Formula  Space group  Case  Method  Remark  Result
YMnC2  P63/mmc, No. 194  (11-20) face, 5.0 Å film  DFT-r2SCAN  doubtful: the cells may differ in a second way, such as a distortion that only some of them made, so their differences needn't come from the stated change  net moment 0.54 μB/atom
Zr3Te  P4/mmm, No. 123  (110) face, 10.5 Å film  SCAN+rVV10  doubtful: it includes the strain energy of another functional's geometry  surface energy 1.51 J/m2
VPtSSe3  Cm, No. 8  2D sheet, 1 layer  r2SCAN+D3(BJ)  doubtful  ionization energy 5.62 eV
lanthanum(III) oxide  R-3c, No. 167  (0001) face, 5.1 Å film  DFT-HSE06  -  mean distance to the nearest neighbour 2.229 Å; distance between the film's outermost nuclei 3.969 Å; shortest distance between two atoms 2.179 Å